We ran r²SCAN molecular dynamics on the phosphorus recoil atom in indium(III) phosphide (InP) [F$\bar{4}$3m] (bonded to 4 In, 144-atom cell at 0 K, kicked along [-0.2 -1 -0.57], 29° from pointing at a bonded neighbour, on a line that passes 1.2 Å from the In atom 2.2 Å ahead) (remark: not checked against measurements; from the kinematics of one head-on collision with a free atom) and found that its minimum H ion energy to give the threshold recoil (for any lasting damage) is 112 eV, its minimum He ion energy to give the threshold recoil (for any lasting damage) is 33.8 eV, its minimum B ion energy to give the threshold recoil (for any lasting damage) is 17.9 eV, its minimum F ion energy to give the threshold recoil (for any lasting damage) is 14.5 eV, its minimum Ar ion energy to give the threshold recoil (for any lasting damage) is 13.9 eV and its minimum As ion energy to give the threshold recoil (for any lasting damage) is 16.6 eV.